DFT results

| formula | space group | system | method | phonon frequency at 50% of cumulative κ_lat (grain size 100 nm) [cm⁻¹] | phonon frequency at 90% of cumulative κ_lat (grain size 100 nm) [cm⁻¹] |
|---|---|---|---|---|---|
| BBr2O3RbZn2 | R32 | at 300 kelvin | DFT-r2SCAN | 55 | 162 |
| AsB2P | I-42d | at 600 kelvin | DFT-r2SCAN | 166 | 289 |
| ordered Mg0.5Cd0.5S | R-3m | at 300 kelvin | DFT-r2SCAN | 106 | 228 |
| Ba3GaN3 | P63/m | at 300 K | DFT-r2SCAN | 48 | 223 |
| BaCa2As2 | P-3m1 | at 600 K | r2SCAN+rVV10 | 56 | 121 |
| Zn2TeS | Cm | at 300 K | DFT-r2SCAN | 51 | 109 |
| ScGeSbO6 | P42nm | at 600 K | DFT-r2SCAN | 116 | 308 |
| CrInMgO4 | P4_122 | at 300 kelvin | r2SCAN+U | 99 | 260 |
| tetragonal Cr2CuO4 | I4_1/amd | at 300 kelvin | r2SCAN+U | 132 | 334 |
| K2NiP2 | Cmcm | at 300 kelvin | DFT-r2SCAN | 54 | 116 |
| CFN2Y | Cmcm | at 300 kelvin | DFT-r2SCAN | 111 | 267 |
| YAsTe | Pnma | at 300 K | r2SCAN+rVV10 | 74 | 140 |